When monoclinic C1 Hf3 N2 in #12 (C2/m ordering, 44% unlike pairs) is calculated with DFT (LDA), the enthalpy of formation is -2.0 eV per atom.

We ran SevenNet-0 (machine-learned potential) on orthorhombic Pt10 Sn3 Zn3 in #38 and found that its enthalpy of formation is -0.4 eV per atom.